First-principles data

Calculations on hexagonal WC (P6₃/mmc) with WC (remark: doubtful: it includes the strain energy of another functional's geometry) yield a ΔE relative to the WC-type structure of 205.3 meV per atom.
Calculations on rhombohedral In₄Pd₃ (R3̄m) with r²SCAN yield a density of states N(E) averaged over approximately EF ± 0.2 eV of 0.401 states/eV per atom.